Computed values

* CaCdBr2 [R-3m]: HSE06 effective mass of electrons 0.37 m0
* SrPtAl$_2$Si [I4mm]: PBEsol volume per atom 19 Å^3/atom
* HgZnCdSe$_3$ [Cc], -1% uniaxial strain along [010]: HSE06 calculated E$_g$ (direct) 1.116 eV, E$_{strain}$ 0.479 meV per atom, stress along the uniaxial loading direction (positive for tension) -0.568 GPa
* Na$_2$CN$_2$ [C2/m]: PET-OMat-S (machine-learned potential) volume per atom 13 Å^3/atom
* Sc$_3$CdGa$_2$ [P4/mmm]: PET-OMAD-S (machine-learned potential) lowest optical phonon frequency at Γ (imaginary shown as negative) 91.47 cm⁻¹
* CsSiTe$_3$ [P-1]: r2SCAN+D3(BJ) (remark: doubtful) effective mass of electrons 0.55 m0
* Ba2LaNbO6 [R-3], +0.8% biaxial strain in the (0001) plane: HISS+SOC calculated E$_g$ (direct) 5.422 eV
* SnBaF4 [No. 123]: PBEsol hole effective mass (harmonic mean over directions) 1.916 m0, Hill-averaged shear modulus G$_H$ 23.00 GPa, polycrystalline Young's modulus (Hill) 62.23 GPa, C$_{11}$ 103.8 GPa, C$_{12}$ 54.83 GPa
* BaVNiP$_2$ [I-4m2], +1.6% biaxial strain in the (110) plane, other dimensions held: optB88-vdW electronic DOS in a window of about ±0.2 eV centered on the Fermi energy 0.421 states/eV per atom, spin polarization near the Fermi level 54.61 %, largest on-site spin moment 0.984 μB
* MgBe$_2$ZnS$_4$ [P-42m]: PBEsol+U volume per atom 17 Å^3/atom
* Zr2PdZn [P4/mmm]: N12 volume per atom 18 Å^3/atom
* AgCuAsO$_4$ [I-4], +1.5% shear strain between [100] and [001]: r2SCAN-L largest on-site spin moment 0.599 μB
* NaAlS$_2$ [P-3m1]: PBEsol (remark: without LO-TO splitting) highest-frequency Γ mode without LO–TO splitting 449 cm⁻¹
* TiTe$_3$ [P2$_1$/m], at 2 GPa: r2SCAN-L electronic DOS in a window of about ±0.2 eV centered on the Fermi energy 0.348 states/eV per atom
* ε-Mn$_4$N, at 6 GPa: PBEsol lowest optical phonon frequency at Γ (imaginary shown as negative) 129.6 cm⁻¹
* KBC [P-6m2]: PBEsol Hill-averaged shear modulus G$_H$ 98.85 GPa, polycrystalline Young's modulus (Hill) 234.9 GPa, C$_{11}$ 389.6 GPa, C$_{12}$ 69.24 GPa, C$_{13}$ -0.15 GPa, C$_{33}$ 255.3 GPa